Sc2Se3 (Pnma), +3% biaxial strain in the (001) plane
functional: PBE0+SOC
atomic volume: 21.8 A^3/atom

NaSbTe2 (R-3m)
functional: DFT (PBEsol)
atomic volume: 30.9 A^3/atom

PtZrS2Se2 (C2/m)
functional: r2SCAN+rVV10
E_f: -0.97 eV/atom

Mg2OS (Pmmn), (001) biaxial strain, ε = +0.8%
functional: r2SCAN meta-GGA
E_strain: 1.091 meV atom⁻¹
average in-plane stress (tensile positive): 1.697 GPa

1T-niobium(IV) selenide, at a pressure of 4 GPa
functional: GFN1-xTB (tight binding)
remark: without LO-TO splitting
ω_max(Γ): 297 cm⁻¹

AgRb2Cs3Sb2 (R-3m)
functional: N12
electron effective mass: 0.15 m_e

La2SrS2H4 (I4/mmm)
functional: M06-2X
calculated E_g^dir: 4.986 eV

Rb2AsBr5 (I4mm)
functional: DFT (PBEsol)
calculated band gap: 2.48 eV

TlCdCsCl6 (P312), (0001) biaxial strain, ε = -1.5%
functional: r2SCAN meta-GGA
remark: without LO-TO splitting
ω_max(Γ): 249 cm⁻¹

K4NaNBr2 (R-3m)
functional: DFT (PBEsol)
D(E) averaged from about 0.2 eV below to about 0.2 eV above E_F: 0.520 states/eV per atom

NaMoTl2F6 (Fm-3m), -1% biaxial strain in the (111) plane
functional: DD-r2SCANH
largest local spin magnetic moment μ_spin: 2.015 μB

HgMg3S3Te (Pmm2)
functional: rSCAN
E_f: -1.18 eV/atom

FeCo3Pt2 (P2/m)
functional: HSE06 hybrid DFT
net magnetic moment μ: 1.79 Bohr magnetons per atom

TiTa5N6 (Imm2)
functional: PET-MAD-S 1.6 (machine-learned potential)
atomic volume: 11.3 A^3/atom

GaIn2Rh2Ru (I4/mmm)
functional: MS-PBEl
D(E) averaged from about 0.4 eV below to about 0.4 eV above E_F: 0.356 states/eV per atom
enthalpy of mixing ΔH_mix from the P4/mmm end members RuRh2Ga3 and RuRh2In3: 44.69 meV atom⁻¹

2H-tungsten(IV) selenide, sheared by +3.6% between the [11-20] and [0001] axes
functional: HSE06+D3(BJ)
calculated band gap: 1.48 eV
measured: unstrained WSe2 (P63/mmc): band gap 1.16 eV (single crystal, indirect, photocurrent spectroscopy)

BiZnBaF (P4/nmm)
functional: r2SCAN meta-GGA
atomic volume: 25.1 A^3/atom

Sb2Ga2S5Se (C2)
functional: HSE06 hybrid DFT
calculated E_g^dir: 2.146 eV

VHf3CN2 (I4mm)
functional: DFT (PBEsol)
elastic stiffness coefficient c33: 459.6 GPa
elastic stiffness coefficient c44: 121.5 GPa
isotropic Poisson ratio (VRH): 0.268
speed of sound (longitudinal, polycrystalline): 5.774 km/s
S-wave velocity of the polycrystalline material: 3.249 km/s
elastic-constant Debye temperature T_D: 463.8 K

ScSbSe (P4/nmm), +3% strain applied along the [001] axis
functional: r2SCAN meta-GGA
unit-cell edge length a: 3.839 Å
unit cell dimension c: 10.14 Å
D_calc: 5.458 g cm⁻³
mean NN distance: 2.803 Å
minimum first-shell distance around Sb: 2.976 Å
longest Sb–X distance (X = first-shell neighbor): 3.131 Å

AlGaCu2Se4 (I-4), sheared by +1.8% between the [110] and [001] axes
functional: DFT (PBEsol)
E_strain: 0.895 meV atom⁻¹
shear stress τ: 0.745 GPa

AlBNP (Pmm2), [001] axis strained by +2.4%, remaining dimensions unchanged
functional: HSE06 hybrid DFT
calculated band gap: 0.00 eV

MgO2 (Pa-3), -1.5% biaxial strain in the (001) plane
functional: r2SCAN meta-GGA
minimum optical phonon frequency ω_min at the Γ point (imaginary modes negative): 222.8 cm⁻¹

GaHgBr (P3m1)
functional: TM
remark: doubtful: it includes the strain energy of another functional's geometry
E_f: -0.28 eV/atom